Calculated properties

formula  symmetry  case  theory  remark  result
InGaZnO4  P2/m  substitutional Rh on the Ga site, Ga and Zn ordered in rows, charge +1, spin 1/2, about Cs symmetry, nucleus: Ga with 4 O at 1.88 to 1.91 Å, 3.15 Å from the atom with the most spin  DD-PBE0 on HSE06 geometries  the sign means little, as η is near 1  ⁶⁹Ga quadrupole coupling constant 8.10 MHz
wurtzite GaN  P63mc  vacancy of Ga next to a vacancy of N, charge +2, spin 1, about Cs symmetry, nucleus: Ga with 4 N at 1.93 to 1.95 Å, 1.93 Å from the atom with the most spin, mean of 2 alike  DD-PBE0 on HSE06 geometries  -  ⁶⁹Ga quadrupole coupling constant 11.8 MHz; Voronoi atomic spin population ρ -0.005 electrons
beta-Ga2O3  C2/m  substitutional W on the Ga site, charge +2, spin 1/2, on the Ga site with 6 O at a mean 2.00 Å, about Cs symmetry, nucleus: Ga with 4 O at 1.82 to 1.91 Å, 3.51 Å from the atom with the most spin, mean of 2 alike  HSE06  -  ⁶⁹Ga quadrupole coupling constant 25.6 MHz; electric field gradient asymmetry parameter 0.24; Voronoi atomic spin population ρ 0.001 electrons; atomic s spin population ρs (PAW sphere) 0.001 electrons; p-orbital spin population in the atom's PAW sphere 0.001 electrons